| crystal | symmetry | system | theory | remark | result |
|---|---|---|---|---|---|
| monoclinic HfO2 | - | vacancy on the hafnium sublattice | hybrid DFT (HSE06) | v_Hf(+1) can rearrange into a lower defect; the host may rearrange around v_Hf(+1); a lower state of v_Hf(+1) may be missing | net spin moment (charge +1) 1 μB |
| alpha-Al2O3 | - | defect pair of germanium substituting for aluminum and zinc substituting for aluminum | hybrid DFT (HSE06) | some electrons of Ge_Al–Zn_Al(-4) may be the host's own; Ge_Al–Zn_Al(-4) may not be converged | net spin moment (charge -4) 0 μB |
| monoclinic ZrO2 | P21/c | Ca on Zr's site next to Cl on O's site | hybrid DFT (HSE06) | - | net spin moment (charge -1) 0 μB; net spin moment (charge -2) 1 μB |
| ordered Hf0.5Zr0.5O2 | Pc | defect pair of scandium substituting for hafnium and yttrium substituting for zirconium, an ordered alloy | hybrid DFT (HSE06) | - | net spin moment (charge 0) 0 μB; net spin moment (charge -2) 0 μB |
| α-quartz SiO2 | P3221 | C on Si's site next to Hf on Si's site | hybrid DFT (HSE06) | C_Si–Hf_Si can rearrange into a lower defect | net spin moment (charge +1) 1 μB; net spin moment (charge 0) 0 μB |
| wurtzite GaN | P63mc | Li on Ga's site next to O on N's site | hybrid DFT (HSE06) | - | net spin moment (charge +1) 2 μB; net spin moment (charge 0) 1 μB; net spin moment (charge -1) 0 μB |
| beta-Ga2O3 | C2/m | interstitial O next to interstitial O | hybrid DFT (HSE06) | - | net spin moment (charge +2) 0 μB; net spin moment (charge 0) 0 μB; net spin moment (charge -2) 0 μB |
| 4H-SiC | P63mc | Ge on Si's site next to a vacancy of C | hybrid DFT (HSE06) | - | net spin moment (charge +2) 0 μB; net spin moment (charge +1) 1 μB; net spin moment (charge 0) 0 μB; net spin moment (charge -1) 1 μB; net spin moment (charge -2) 0 μB |
| Si | - | defect pair of a hydrogen interstitial defect and a nitrogen interstitial defect | hybrid DFT (HSE06) | - | net spin moment (charge 0) 0 μB |